Crystal & Space group & Method & Lowest optical phonon frequency at Γ (imaginary shown as negative) [cm⁻¹] \\
\hline
Y3PtAl3Si2 & P-62m & HSE06 & 110.5 \\
MgCuSi & P4/nmm & LDA & 133.4 \\